formula & space group & system & theory & remark & result \\
\hline
(100) triclinic Ag₈Cu surface & P1̄ & film thickness 9.4 Å & r²SCAN+SOC & doubtful: it includes the strain energy of another functional's geometry & surface formation energy 1.12 J/m2 \\
(100) orthorhombic SiTi surface & Cmmm & film thickness 9.0 Å & DFT-r2SCAN & - & mean density of states in a window of roughly ±0.2 eV centred on EF 0.733 states/eV per atom \\
CaCu2Zn2 & I4/mmm & (100) surface, 6.2 Å film & DFT-HSE06 & - & E_vac − EF 3.57 eV \\
(110) tetragonal C₄Hf₃Zr surface & P4/mmm & film thickness 4.6 Å & DFT-HSE06 & - & mean density of states in a window of roughly ±0.2 eV centred on EF 0.068 states/eV per atom \\
hexagonal AlCuTi & P6̄m2 & - & HSEsol & - & mean density of states in a window of roughly ±0.2 eV centred on EF 0.500 states/eV per atom; ⟨vF⟩ 4.225 10⁵ m/s \\
(010) orthorhombic Na₂PtTe₂ surface & Cmc2₁ & film thickness 11.4 Å & BEEF-vdW & - & CBM depth below vacuum 4.12 eV \\
β′-Mg₉Si₅ & - & point defect Li_Si (site 2 of 3), on 1 of 10 sublattice sites & BEEF-vdW & - & substitutional energy 0.86 eV \\
monoclinic Pt₂SSe₇V₂ & Pm & - & rVV10 & - & mean density of states in a window of roughly ±0.4 eV centred on EF 0.463 states/eV per atom; near-EF spin polarization 47.92 %; maximum site-projected spin moment 1.009 μ_B \\
K2MnGeF6 & R-3 & (10-10) surface, 7.0 Å film & DFT-PBEsol & - & CBM depth below vacuum 1.74 eV \\
rhombohedral CrIn₂S₆Sc & R3 & neutral point defect Cr_Sc, 40-atom cell, μi = μi(pure element) & r²SCAN+rVV10 & - & defect formation enthalpy ΔHf 3.12 eV \\
monoclinic O₃RuTi & P2₁/m & point defect Pt_Ti, on 1 of 8 sublattice sites & DFT-PBEsol & - & total magnetic moment per cell 2 μ_B; maximum site-projected spin moment 0.754 μ_B \\
tetragonal AgAlCoTi & P4mm & - & EAM (force field) & doubtful: it relaxed to a cell whose proportions differ from the given one's by over 8% & bulk elastic modulus 108 GPa \\